DFT results

crystal; space group; functional; result
AlAuFe2; P4mm; r²SCAN; "smallest iron–iron separation d_min 2.47 Å; Fe–Al nearest-neighbor distance 2.57 Å; Au–Al nearest-neighbor distance 2.70 Å"
C12H12N4O2S; P-1; r²SCAN+rVV10; "H–N nearest-neighbor distance 1.01 Å; C–H nearest-neighbor distance 1.08 Å; O–N nearest-neighbor distance 1.24 Å; C–N nearest-neighbor distance 1.33 Å; smallest carbon–carbon separation d_min 1.39 Å; C–S nearest-neighbor distance 1.74 Å"
GaLa2Ni4Si3; P-4m2; r²SCAN; "Ni–Si nearest-neighbor distance 2.36 Å; Ni–Ga nearest-neighbor distance 2.42 Å; La–Ni nearest-neighbor distance 3.13 Å"
Ge4InLa2Pt3; P-4m2; r²SCAN; "Pt–Ge nearest-neighbor distance 2.47 Å; In–Ge nearest-neighbor distance 2.70 Å; La–Ge nearest-neighbor distance 3.31 Å"
AgGa11In17; Cm; r²SCAN; "smallest gallium–gallium separation d_min 2.64 Å; In–Ga nearest-neighbor distance 2.79 Å; Ag–Ga nearest-neighbor distance 2.81 Å; smallest indium–indium separation d_min 2.94 Å"
La2Ni3Zn2; C2/m; r²SCAN; "Ni–Zn nearest-neighbor distance 2.42 Å; La–Ni nearest-neighbor distance 2.63 Å"
GeNi4V; C2/m; r²SCAN; "Ni–Ge nearest-neighbor distance 2.47 Å; V–Ni nearest-neighbor distance 2.47 Å"
SrLaGa4; P6/mmm; r²SCAN; "smallest gallium–gallium separation d_min 2.49 Å; La–Ga nearest-neighbor distance 3.31 Å; Sr–Ga nearest-neighbor distance 3.48 Å"
AlN2V4Zn; P-6m2; r²SCAN; "V–N nearest-neighbor distance 1.99 Å; V–Zn nearest-neighbor distance 2.72 Å; V–Al nearest-neighbor distance 2.73 Å"
Ba2MgPd4Ge3; P-4m2; r²SCAN; "Pd–Ge nearest-neighbor distance 2.56 Å; Mg–Pd nearest-neighbor distance 2.65 Å; Ba–Pd nearest-neighbor distance 3.42 Å"
Ba2GeS5Y; Cmc21; r²SCAN+rVV10; "Ge–S nearest-neighbor distance 2.25 Å; Y–S nearest-neighbor distance 2.61 Å; Ba–S nearest-neighbor distance 3.14 Å"
C12H22Cl2MgN10O6; P-1; r²SCAN+rVV10; "Mg–O nearest-neighbor distance 2.06 Å; H–Cl nearest-neighbor distance 2.07 Å"